Computed values

crystal  system  method  remark  electronic energy of the singlet relative to the triplet [eV]
gaseous Cu(OH)(Me-amd)⁺  triplet, cation of: (N,N'-dimethylacetamidinato)(hydroxo)copper  ωB97M-V//ωB97X-D3(BJ)  the singlet is spin-contaminated, so the true gap is probably about twice this; a ground state's spin is unsure  0.07
gaseous WS  name: tungsten monosulfide  B2GP-PLYP-D3(BJ)//ωB97X-D3(BJ)  the singlet is spin-contaminated, so the true gap is probably about twice this; a ground state's spin is unsure; spin-contaminated  0.22
gaseous TaCl2⁻  triplet, anion of: tantalum dichloride  PBE0-D3(BJ)//ωB97X-D3(BJ)  the singlet is spin-contaminated, so the true gap is probably about twice this; a ground state's spin is unsure  0.20
gaseous Co(MeCp)(CO)  name: carbonyl(methylcyclopentadienyl)cobalt  ωB97M-V//ωB97X-D3(BJ)  the singlet is spin-contaminated, so the true gap is probably about twice this  0.55
gaseous ZrCl(OH)  name: chloro(hydroxo)zirconium  ωB97M-V//ωB97X-D3(BJ)  the singlet is spin-contaminated, so the true gap may differ much; a ground state's spin is unsure  0.04
gaseous IrF2(OH)  name: difluoro(hydroxo)iridium  B2GP-PLYP-D3(BJ)//ωB97X-D3(BJ)  -  0.09
gaseous N(OH)  name: hydroxonitrogen  ωB97M-V//ωB97X-D3(BJ)  the singlet is spin-contaminated, so the true gap may differ much  0.44
gaseous TiH2Cl⁺  triplet, rearranged, cation of: chlorodihydridotitanium  B2GP-PLYP-D3(BJ)//ωB97X-D3(BJ)  the singlet is spin-contaminated, so the true gap is probably about twice this  0.44
gaseous RhI2⁻  triplet, anion of: rhodium diiodide  PBE0-D3(BJ)//ωB97X-D3(BJ)  the singlet is spin-contaminated, so the true gap is probably about twice this  0.38
gaseous MoHF4⁻  triplet, anion of: tetrafluorohydridomolybdenum  B2GP-PLYP-D3(BJ)//ωB97X-D3(BJ)  the singlet is spin-contaminated, so the true gap is probably about twice this  0.42
gaseous NbFCl2  name: dichlorofluoroniobium  r²SCAN-D4//ωB97X-D3(BJ)  the singlet is spin-contaminated, so the true gap may differ much  0.17
gaseous WCl2(OH)⁻  triplet, anion of: dichloro(hydroxo)tungsten  ωB97M-V//ωB97X-D3(BJ)  the singlet is spin-contaminated, so the true gap is probably about twice this; a ground state's spin is unsure  0.36